First-principles data

NiC2N2Se2 (C2/m) by LDA+U → mh* (harmonic average over directions) 0.637 m₀, maximum local spin moment 1.502 μB